Computed values

V5Cu in P2/m by HSE12 -> average DOS within approximately ±0.4 eV of the Fermi level 0.560 states/eV per atom
Nb2TeSe3 in No. 156 by rVV10 -> volume per atom 24 Å³ per atom
LaZnAuAg in No. 160 by HSE06 hybrid DFT -> calculated Eg 0.0 eV
RbKPdBr4 in No. 47 by DFT (PBEsol) -> volume per atom 35 Å³ per atom
Mg2Bi3As in No. 5 by PET-OMat-S+D3(BJ) (machine-learned potential) (remark: doubtful: it relaxed to a cell whose proportions differ from the given one's by over 8%) -> formation energy -0.1 eV per atom
Ba2GaNbO6 in No. 225, +1.5% biaxial strain in the (111) plane by HSE06 hybrid DFT -> calculated Eg 4.7 eV
Na2LiGaI4 in No. 139 by HLE16 -> average electronic part of the relative permittivity 3.513, directionally averaged long-wavelength refractive index 1.874, ne − no -0.107
CoNiAgIr in No. 25 by DFT (PBEsol) (remark: without LO-TO splitting) -> top zone-centre optical mode 259 cm⁻¹
AgMgSbO4 in No. 82 by HSE06 hybrid DFT -> calculated lowest direct bandgap 2.946 eV
Sr2ZrMnO6 in No. 225 by vdW-DF (remark: not the ground state; doubtful: it includes the strain energy of another functional's geometry) -> formation energy -3.0 eV per atom
CdZn5S4Se2 in No. 156 by r²SCAN+rVV10 -> calculated Eg 1.3 eV
HfIrSi2 in No. 31 by r2SCAN meta-GGA -> volume per atom 15 Å³ per atom
Rb2PdF2Br2 in Pmm2 by r²SCAN+D3(BJ) -> volume per atom 27 Å³ per atom
K2NiF4-type barium orthostannate, +1.6% biaxial strain in the (001) plane, other dimensions held by WC -> calculated Eg 2.5 eV
ZrNiCu4 in No. 216 by DFT (PBEsol) -> average DOS within approximately ±0.2 eV of the Fermi level 0.428 states/eV per atom, modulus of rigidity (Hill average) 67.46 GPa, Young's modulus (Voigt–Reuss–Hill average) 178.7 GPa, elastic stiffness constant C11 262.6 GPa, elastic stiffness constant C12 123.6 GPa, elastic stiffness constant C44 66.12 GPa
Al5Sb3As2 in No. 8 by BEEF-vdW -> average electron effective mass 0.09 m₀
PbMnBr2I2 in No. 12 by r²SCAN+rVV10 -> formation energy -1.2 eV per atom
Rb3K3Hg3TeSe2 in No. 44 by r2SCAN meta-GGA (remark: doubtful) -> average electron effective mass 0.46 m₀
Y2NbVO8 in No. 119 by PET-MAD-S 1.6 (machine-learned potential) -> average lattice thermal conductivity at 300 K 4.966 W m-1 K-1, basal-plane (⊥ c) lattice thermal conductivity at T = 300 K 4.095 W m-1 K-1, lattice thermal conductivity κL along c at 300 K 6.709 W m-1 K-1, mean phonon thermal conductivity κph at 300 K, excluding phonon-isotope scattering 4.971 W m-1 K-1
V3S2Se4 in No. 164 by DFT-LDA -> average DOS within approximately ±0.2 eV of the Fermi level 0.728 states/eV per atom, spin polarization ratio near the Fermi energy 4.13 %, maximum local spin moment 0.554 μ_B
LiH2PO3S in No. 8 by HSE06 hybrid DFT -> calculated lowest direct bandgap 5.878 eV
SrCaAs2 in No. 187 by BEEF-vdW -> ω_max(Γ) of the simulation cell 211.8 cm⁻¹
GaAl3As2PSb in No. 8 by r2SCAN meta-GGA -> harmonic mean of the directional hole effective masses 0.237 m₀, ω_max(Γ) of the simulation cell 390.1 cm⁻¹, formation energy referenced to the R3m phases of GaAl3P3Sb and GaAl3As3Sb 2.643 meV atom⁻¹
CdAg2TiS4 in No. 82 by r²SCAN+D3(BJ)-ATM -> calculated lowest direct bandgap 1.760 eV